Computed values

According to r2SCAN, the carbon–fluorine complex (C_Si–F_O) in quartz (SiO2) in P3221 (charge +1, C1 symmetry, local vibrational mode: the highest of 4) (remark: its lab check passed, but had no case like this) has a harmonic wavenumber of 1533 cm-1, a harmonic wavenumber (¹³C in place of ¹²C at the defect's C) of 1493 cm-1 and a harmonic wavenumber (¹⁸O in place of ¹⁶O at an O 1.27 Å from the defect's C) of 1518 cm-1.
At the PBEsol level, ZrCuSn in Pnma (r2SCAN structure, axes b < a < c) shows a product ρλ of resistivity and mean free path (constant mean free path, along a) of 14.1 ×10⁻¹⁶ Ω m², a product ρλ of resistivity and mean free path (constant mean free path, along b) of 28.9 ×10⁻¹⁶ Ω m², a product ρλ of resistivity and mean free path (constant mean free path, along c) of 28.6 ×10⁻¹⁶ Ω m² and a product ρλ of resistivity and mean free path (constant mean free path, from the conductivity's mean over directions) of 21.4 ×10⁻¹⁶ Ω m².